DFT results

Formula, Symmetry, Theory, Remark, Highest-frequency Γ mode without LO–TO splitting [cm^-1]
Na4BN2Cl, P4/mmm, GGA-PBEsol, without LO-TO splitting, 1630
PtSnS4, P-3m1, r2SCAN+rVV10, without LO-TO splitting, 364